CsPbBi [P212121] / HSE06 / calculated band gap 1.31 eV
GeAs2S5 [P-1, triclinic] / r²SCAN+rVV10 / volume 24.2 Å³ per atom
Co4Ni [P21/m, monoclinic] / PBEsol+DMFT at 600 K with a fixed double counting, paramagnetic / paramagnet's gap by DMFT 0.0 eV / mass enhancement by DMFT 2.16 / electronic heat capacity coefficient γ by DMFT, per formula unit 82.5 mJ/(mol K²) / largest instantaneous local moment along one axis by DMFT 1.62 μB / paramagnet's largest lasting local moment along one axis by DMFT 0.82 μB
ZrAu2Al2 [I4/mmm] / r²SCAN / calculated band gap 0.00 eV
Sr2ZnSiS5 [P21/c, monoclinic] / r²SCAN+rVV10 / magnetic moment 0.00 μB per atom
WMo6Re2C9 [P-6m2] / r²SCAN / density 11.16 g/cm³ / cohesive energy 7.08 eV/atom / states at Fermi level 0.16 per eV per atom
Y2Co3Ru [R-3m], double counting: fixed, bands: r2scan, kelvin: 600 / r²SCAN+DMFT at 600 K with a fixed double counting, paramagnetic / paramagnet's gap by DMFT 0.0 eV / paramagnet's largest lasting local moment along one axis by DMFT 0.40 μB / largest instantaneous local moment along one axis by DMFT 1.49 μB
Cs4VS4 [P42/nmc, tetragonal] / a test of r²SCAN+rVV10's magnetic order (no splitting calculated) (remark: not an altermagnet) / mean altermagnetic splitting in HSE06 0.000 eV
CoPd7Ga4 [P21/m] / r²SCAN / bulk modulus 162 GPa
Li2MnSiO4 [Pmn21] / HSE06 / calculated band gap 4.90 eV
alpha-PbO2-type GeO2 [Pbcn] / r²SCAN / formation energy -1.78 eV per atom; vs measured: GeO2 (quartz form, P3121): formation enthalpy = -540.1 kJ/mol (298 K)
Gd2PdAuSe5 [P-1, triclinic] / r²SCAN+rVV10 (remark: the magnetic order is undecided) / largest atomic moment 7.01 μB / magnetisation 0.00 T / size of the spin polarisation at Fermi level 0.00 % / lead of parallel spins over the best other order -3 meV per magnetic atom
Be4SiN4 [Pmm2], (010) surface / r²SCAN / ionization energy 5.08 eV
Ni2Pd6H(111) surface [Fm-3m, cubic] / r²SCAN / surface energy 1.38 J/m²
Zn6Fe23O40 [Cm, monoclinic] / r²SCAN+U / calculated band gap 0.30 eV
VFeRuSi [F-43m, cubic], double counting: fixed, bands: pbesol, kelvin: 600 / PBEsol+DMFT at 600 K with a fixed double counting, paramagnetic / paramagnet's gap by DMFT 0.0 eV / mass enhancement by DMFT 1.80 / electronic heat capacity coefficient γ by DMFT, per formula unit 25.4 mJ/(mol K²) / paramagnet's largest lasting local moment along one axis by DMFT 0.79 μB / largest instantaneous local moment along one axis by DMFT 1.81 μB
Bi2IrO5 [P1, triclinic] / r²SCAN+rVV10 / density 10.56 g/cm³ / energy above competing phases 45 meV/atom / cohesive energy 4.54 eV/atom / states at Fermi level 0.28 per eV per atom
CdAlSbSe [Pca21] / r²SCAN+rVV10 / formation energy -0.50 eV per atom
Mn2TiAl [Fm-3m], double counting: fixed, bands: r2scan, kelvin: 600 / r²SCAN+DMFT at 600 K with a fixed double counting, paramagnetic / paramagnet's gap by DMFT 0.0 eV
Ge (germanium) [P21, monoclinic], (10-1) face / r²SCAN / surface energy 0.90 J/m²; vs measured: Ge (Fd-3m): surface energy = 1.06 J/m² ({111} implied)
BaPd6TiSe2S6 [R-3, rhombohedral], double counting: fixed, bands: pbesol, kelvin: 600 / PBEsol+DMFT at 600 K with a fixed double counting / magnetic ions' share of the states at the poorer edge of the gap by DMFT, taken as 0 if there is no gap or a wide band sets it 0.00 %
Fr4HgSb2 [R-3m] / r²SCAN+rVV10 / formation energy -0.54 eV per atom
Bi2SnO6 [Pna21, orthorhombic] / r²SCAN / volume 13.8 Å³ per atom
Zn2N [P-6m2, hexagonal] / r²SCAN / formation energy 0.01 eV per atom
Y2Ni2S5 [R32, rhombohedral] / r²SCAN+rVV10 (remark: the magnetic order is undecided) / largest atomic moment 1.44 μB / magnetisation 0.03 T / size of the spin polarisation at Fermi level 45 %
In9C20F18 [P1] / r²SCAN+rVV10 / volume 13.5 Å³ per atom
Sc4CS3 [P2/c, monoclinic] / r²SCAN / density 3.60 g/cm³ / energy above competing phases 0 meV/atom / states at Fermi level 0.34 per eV per atom
V2GeAs [P21/m, monoclinic] / r²SCAN / volume 16.0 Å³ per atom
Th5Ir2Pt2Cd [P2/m, monoclinic] / r²SCAN / magnetic moment 0.00 μB per atom
Y3SnAs2 [P-3m1, trigonal] / r²SCAN / volume 26.3 Å³ per atom
La2Co3O7 [P21] / HSE06 / calculated least direct gap 1.98 eV
Ta3AgSi [P4bm] / r²SCAN / volume 16.9 Å³ per atom